DFT results

compound  symmetry  system  theory  E_bind for Sn_Hf⁰ + H_i⁺¹ → (Sn_Hf–H_i)⁺¹ (positive if bound) [eV]  E_bind for Sn_Hf⁰ + H_i⁻¹ → (Sn_Hf–H_i)⁻¹ (positive if bound) [eV]  E_bind for Sn_Hf⁻² + H_i⁻¹ → (Sn_Hf–H_i)⁻³ (positive if bound) [eV]
monoclinic hafnium dioxide  No. 14  complex formed by a tin-for-hafnium substitution and the hydrogen interstitial  PBE0  0.06  0.11  -0.14